Calculated properties

RPBE//rev-vdW-DF2 run on decomposition of adsorbed Ni(CH₃N(CH₃)CHCH(CH₃)O) to an adsorbed Ni atom and adsorbed CH₃N(CH₃)CHCH(CH₃)O on the Si-terminated (111) surface of NiSi₂ (remark: this method puts whole depositions too far uphill) finished: reaction energy with each species adsorbed separately = 0.14 eV
rev-vdW-DF2 run on decomposition of adsorbed SiCl₂N(C(CH₃)(NCH₃))(CH₃) to adsorbed Me-amd and SiCl₂ on Si-terminated IrSi(011) (lattice parameters b < a < c), Me-amd: N,N'-dimethylacetamidinate finished: TS N···Si distance (bond cleavage) = 2.56 angstrom, imaginary frequency of the transition state (magnitude, rigid slab) = 130 cm^-1, net QTAIM charge on the adsorbate in the transition state = -0.96 e, ZPE(TS) − ZPE(reactant state) = -0.06 eV
HSE06 (partly with r²SCAN force constants) + T-matrix and Boltzmann transport run on zinc-blende GaAs, P atom occupying a Ga lattice site, defect conc. 1E20/cm³, charge 0 (remark: the same calculation in r2SCAN missed its lab check; from a small supercell, whose images affect the defect strongly; the force constants are rough) finished: avg. phonon-defect relaxation rate 1/τ_def (f = 0.5 THz) = 1.3 ns⁻¹, avg. phonon-defect relaxation rate 1/τ_def (f = 1 THz) = 64 ns⁻¹, avg. phonon-defect relaxation rate 1/τ_def (f = 1.5 THz) = 290 ns⁻¹, avg. phonon-defect relaxation rate 1/τ_def (f = 2 THz) = 110 ns⁻¹, avg. phonon-defect relaxation rate 1/τ_def (f = 3 THz) = 51 ns⁻¹, avg. phonon-defect relaxation rate 1/τ_def (f = 4 THz) = 25 ns⁻¹
r²SCAN-D4//ωB97X-D3(BJ) run on gas-phase reaction Si(CH3)3(N(CH3)2) + Si(NH2)(OSiH3)3 → Si(CH3)3(NH2) + Si(OSiH3)3(N(CH3)2), second reactant: a molecular model of an amino group on oxide; surface modeled: silicon oxynitride (remark: not checked against measurements; part of the path wasn't followed, so the barrier may be higher) finished: enthalpy of the singlet transition state relative to the separated reactants at 298 K = 80.2 kJ/mol
r²SCAN+rVV10 run on Pt adatom on Ru(0001), prior to any reaction with the substrate (remark: this method missed its lab check) finished: E_b = E_slab + E_atom − E_slab+atom = 5.58 eV
HSE06 on r²SCAN+rVV10 geometries run on rock salt AlN with Lu on 33.3% of the cation sites, stress-free, one quasi-random Al32Lu16N48 cell (remark: not checked against measurements) finished: valence band offset relative to the wurtzite phase (anion-aligned) = 1.08 eV, conduction band edge position relative to the wurtzite conduction band edge, aligned at the anions = -0.56 eV
rev-vdW-DF2//r²SCAN+rVV10 run on β-ZrF4(100), reaction Zr* + 4 F* + 3 HI(g) → Zr vacancy + ZrFI3(g) + 3 HF(g) at a top Zr atom (originally bonded to 6 F), 1.54 nm² cell (remark: r2SCAN+rVV10 missed its lab check on which materials etch) finished: energy change of the overall reaction per etched atom = 3.60 eV
r²SCAN ΔSCF run on β-Ga₂O₃, H in an interstitial position, charge +1, atom: O with 1 H at 1.07 Å, 3 Ga at 1.93 to 2.12 Å and 1 O at 2.46 Å, 1.1 Å from the defect (remark: such values missed their lab check; r2SCAN's shift here is over 25% off that measured for like bonds) finished: ΔE_B(O 1s) relative to the same site in the perfect lattice = 2.01 eV, O 1s BE shift referenced to the mean over O sites in the pristine host = 2.13 eV, initial-state term of ΔE_B(O 1s) (defective minus perfect crystal, same site) = 1.89 eV, final-state contribution to the O 1s core-level shift relative to the same site in the perfect crystal = 0.12 eV
transition-state theory on r²SCAN+rVV10 run on amorphous HfO₂ with 6.7×10¹⁴ OH/cm², reaction O-H* + PH2(tBu) → O-PH(tBu)* + H2 (PH2(tBu) = (tert-butyl)phosphine), cell footprint 1.19 nm², gas pressure set to 10 Pa (remark: this method missed its lab check on sticking probabilities; one patch of a glass that a learned potential made; other bonds change too; with estimated vibrations) finished: Arrhenius activation energy of the surface reaction starting from the adsorbed state at 250 °C = 2.12 eV, log10 of the frequency factor for reaction of the adsorbed molecule in s⁻¹ at 250 °C = 11.6, log10(k/s⁻¹) from the adsorbed state at 250 °C = -8.8, log10 of the reverse rate constant in s⁻¹ at 250 °C = 8.0, log10 of the probability of reaction per gas-surface collision at 250 °C = -17.1
RPBE on rescaled r²SCAN geometries run on Ti₂AlC [P6₃/mmc], H bound to the Ti vacancy (remark: not checked against measurements; the lone vacancy reconstructs, with one Al atom moved from its own site to a site of Ti) finished: base-10 logarithm of the number of vacancies per host atom needed to bind half of the hydrogen atoms at 100 °C = -10.5, base-10 logarithm of the number of vacancies per host atom needed to bind half of the hydrogen atoms at 400 °C = -5.8, base-10 logarithm of the number of vacancies per host atom needed to bind half of the hydrogen atoms at 800 °C = -3.6
rev-vdW-DF2//r²SCAN+rVV10 run on methylated amorphous SiO2 (a model of SiOCH), with 2.8 Si-CH3 and 1.4 OH per nm², reaction OH* + EtSH → SEt* + H2O (EtSH = ethanethiol), 1.45 nm² cell (remark: r2SCAN+rVV10 missed its lab check on barriers; one patch of a glass that a learned potential made; the slab may have a lower form) finished: E_TS − E_IS, with the adsorbed state as initial state (IS) = 1.60 eV, saddle-point energy relative to the isolated reactants = 0.99 eV
RPBE//rev-vdW-DF2 run on elementary reaction Ta(NH₂)F₃* + H* → Ta(NH₂)F₂* + HF* on ε-TaN(101̄1) with N termination (remark: freeing the products takes more than this barrier; a reactant or product has no intact minimum) finished: reaction barrier referenced to the separately adsorbed reactants = 2.43 eV